| Compound | Symmetry | Case | Method | Result |
|---|---|---|---|---|
| Zn₃BeTe₄ | I4̄2m | - | HSE06 | theoretical direct band gap 2.662 eV |
| TiZrHf₂O₈ | C2/m | +0.5% (001) biaxial strain | evGW0@r2SCAN | theoretical energy gap 4.8 eV |